{"formula": "vertical stack of monolayer PtS2 (top) and polar monolayer CuGaP2Se6 (bottom)", "case": "√3×√3 on 1×1, 30° twist, polar layer lattice-matched by strain, its polarization P directed toward PtS2, contact at its Cu-side surface", "xc": "r²SCAN+rVV10", "remark": "not checked against measurements; the polarity is only the starting one, as the polar layer doesn't keep both", "valence band offset (PtS2's edge minus the polar layer's) [eV]": -1.140, "valence band edge of PtS2 relative to the vacuum below the polar layer [eV]": -6.147, "conduction band offset (PtS2's edge minus the polar layer's) [eV]": -0.107, "conduction band edge of PtS2 relative to the vacuum below the polar layer [eV]": -4.229}
{"formula": "vertical heterostructure of one HfSe2 monolayer on one polar α-In2Se3-type Al2Se3 monolayer", "case": "1×1/1×1 stacking, polar layer strained to match, polarization pointing toward HfSe2 on its tetrahedral side", "xc": "rev-vdW-DF2 with spin-orbit coupling", "remark": "not checked against measurements; rough, as the gap is nearly or fully closed", "valence band offset (HfSe2's edge minus the polar layer's) [eV]": -0.343, "valence band edge of HfSe2 relative to the vacuum below the polar layer [eV]": -6.827, "conduction band offset (HfSe2's edge minus the polar layer's) [eV]": -1.601, "conduction band edge of HfSe2 relative to the vacuum below the polar layer [eV]": -6.522}
{"formula": "vertical stack of monolayer PtSe2 (top) and polar monolayer CuBiP2S6 (bottom)", "case": "√3×√3 on 1×1, 30° twist, polar layer lattice-matched by strain, its polarization P directed toward PtSe2, contact at its Cu-side surface", "xc": "HSE06 on r²SCAN+rVV10 geometries", "remark": "not checked against measurements", "valence band offset (PtSe2's edge minus the polar layer's) [eV]": 0.547, "valence band edge of PtSe2 relative to the vacuum below the polar layer [eV]": -6.416, "conduction band edge of PtSe2 relative to the vacuum below the polar layer [eV]": -4.474}
{"formula": "GaSe-like InS monolayer supported on a polar α-In2Se3-like In2S3 monolayer", "case": "1×1 InS (GaSe type) cell on 1×1 polar-layer cell, polar layer strained to fit, P pointing away from InS, which is on the polar layer's sixfold side", "xc": "HSE06 on r²SCAN+rVV10 geometries", "remark": "not checked against measurements", "valence band offset (GaSe-type InS's edge minus the polar layer's) [eV]": 0.851, "valence band edge of GaSe-type InS relative to the vacuum below the polar layer [eV]": -5.191, "conduction band offset (GaSe-type InS's edge minus the polar layer's) [eV]": 1.323, "conduction band edge of GaSe-type InS relative to the vacuum below the polar layer [eV]": -2.598}